Compound  Space group  System  Theory  ΔV/V0 [%]
rhombohedral AlInSe3  #167  at a pressure of 2 GPa  PBE  -3.309
rhombohedral Al2O6SrZr  #155  at a pressure of 12 GPa  PBEsol  -5.510
tetragonal hafnium dioxide  -  at a pressure of 4 GPa  PBE  -2.143
rhombohedral As2F12LiNa  #166  at a pressure of 3 GPa  PBE  -8.194
rhombohedral lithium scandium tetrafluoride  #166  at a pressure of 7.5 GPa  PBE  -9.359
trigonal HfO6Zr2  #164  at a pressure of 2.5 GPa  PBE  -1.017
WReO6  P4/mmm  at 12 GPa  PBEsol  -4.231
tetragonal CuPr2S4  #139  at a pressure of 2 GPa  PBEsol  -2.160
tetragonal KO6ScTi2  #121  at a pressure of 6 GPa  PBEsol  -2.921
Sn2Ge3Si3  P3m1  at 8 GPa  PBEsol  -9.454
rhombohedral lanthanum scandium oxide  #167  at a pressure of 6 GPa  LDA  -3.140
rhombohedral AsILuRb  #160  at a pressure of 2 GPa  PBEsol  -5.850